DFT results

crystal, symmetry, theory, highest longitudinal-optic (LO) polar mode frequency [1/cm]
tetragonal ScNiON, "P4/mmm, tetragonal", r2SCAN and PBEsol+U, 644